First-principles data

We ran HSE12 on LaYO₃ in No. 191 and found that its calculated smallest direct gap is 3.604 eV. When Ca substituting for Lu in scheelite-type LuVO4 in I41/a (1 in 4) is calculated with DFT-r2SCAN, the net spin moment of the cell is 1 μB and the largest spin moment on one atom is 0.115 μB. We ran DFT-PBEsol on a neutral vacant P site (VP) (site 2 of 3) in ordered GaP₀.₈₇₅As₀.₁₂₅ in No. 42 (relative to the pure elements, supercell of 32 atoms) (remark: doubtful) and found that its defect formation energy is 3.35 eV. When the (110) surface plane of Ba₃ZnN₂O in No. 123 (5.7 Å thick) is calculated with DFT-PBEsol, the electron affinity is 1.44 eV. When S incorporated on the Se sublattice (SSe) in Cu₂SiSe₄ in No. 121 (substitution level 1/20) is calculated with DFT-HSE06 (remark: doubtful: it includes the strain energy of another functional's geometry), the substitution energy is -0.17 eV. We ran HSE03 on the (100) surface plane of ordered Cd₀.₂Zn₀.₈O in No. 82 (14.7 Å thick) and found that its electron affinity is 4.74 eV. When a neutral Si vacancy (site 2 of 4) in Ge3Si4 in I-4m2 (28-atom cell, Ge-rich) is calculated with DFT-HSE06 (remark: doubtful: it includes the strain energy of another functional's geometry), the defect formation energy is 3.64 eV. When UReO₆ in No. 123 is calculated with HISS (remark: doubtful: it includes the strain energy of another functional's geometry), the energy of mixing from UO3 and ReO3 in the Pm-3m structure is 178.1 meV/atom.